formula, method, remark, thermochemical threshold energy at 0 K [eV]
gas-phase ion-pair formation e⁻ + SiCpF3 → SiF3⁻ + Cp⁺ + e⁻, B2GP-PLYP-D3(BJ)//ωB97X-D3(BJ), not checked against measurements, 9.36
gas-phase dissociative electron attachment e⁻ + InMe(iBu) → InMe + iBu⁻, CCSD(T)//ωB97X-D3(BJ), not checked against measurements, 0.84